Calculated properties

tetragonal TaRhW$_{2}$ (P4/mmm) by r2SCAN -> lowest q = 0 optical phonon frequency ν$_{opt}$ (minus sign if imaginary) 100.3 1/cm
cubic Zr$_{3}$Al (Pm-3m) by LDA (VWN) -> density of states within about 0.2 eV of the Fermi energy 0.724 states/eV per atom, Fermi velocity averaged over the Fermi surface 3.437 10⁵ m/s